Calculated properties

tetragonal CaO₄Se (space group I4₁/amd)
functional: PBEsol
static ε_r: 8